Calculated properties

Task: estimate the DFT-r2SCAN result for Al2GaMn (P6_3/mmc).
Answer: density of states within about 0.4 eV of the Fermi level 0.498 states/eV per atom, spin polarisation near the Fermi level -65.79 % and largest spin moment on one atom 2.118 μB

Q: What does DFT-PBEsol give for BrCl2Rb (R-3m)?
A: The mean electron effective mass is 0.96 m_e.

Task: estimate the r2SCAN+D3(BJ) result for NbSSe (P3m1) (superlattice with 1/1 periodicity).
Answer: volume 20.5 Å³/atom

Q: What does PET-MAD-S 1.6 (machine-learned potential) give for SrAgBi (P63mc)?
A: The formation energy is -0.72 eV/atom.

Q: What does DFT-r2SCAN give for AuCuRh2Ta2 (P4mm) (superlattice with 2/2 periodicity)?
A: The volume is 15.5 Å³/atom.

Task: estimate the MS-PBEl result for FeNiTa3 (Cmmm) (superlattice with 1/1 periodicity).
Answer: density of states within about 0.4 eV of the Fermi level 0.853 states/eV per atom, spin polarisation near the Fermi level -11.96 % and largest spin moment on one atom 1.905 μB

Task: estimate the PET-OMat-S (machine-learned potential) result for CoHfInPd (P4/nmm).
Answer: shear modulus (Hill average) 44.46 GPa, Young's modulus (Hill average) 121.0 GPa, elastic constant C11 213.3 GPa, elastic constant C12 76.94 GPa, elastic constant C13 141.8 GPa and elastic constant C33 169.1 GPa

Q: What does GAM give for CCrHfN (I-4m2) (superlattice with 1/1 periodicity)?
A: The net magnetic moment is 0.65 μB/atom.